Computed values

Rb2Mg2BiAs in No. 74 by HSE06 → atomic volume 32.8 Å³ per atom
MgIn2SnO6 in No. 146, neutral Mg monovacancy (V_Mg), 40-atom supercell, referenced to the pure elements by HSE06 (remark: doubtful: it includes the strain energy of another functional's geometry) → formation energy E_f 10.32 eV
HfVSi2O7 in C2, F substituting for O (site 1 of 4), 1 in 21 by PBEsol → substitutional energy 2.43 eV
YSc2GaN in No. 123, neutral Y on the Sc site (Y_Sc), 30-atom supercell, referenced to the pure elements by LDA (remark: doubtful: it includes the strain energy of another functional's geometry) → formation energy E_f 0.17 eV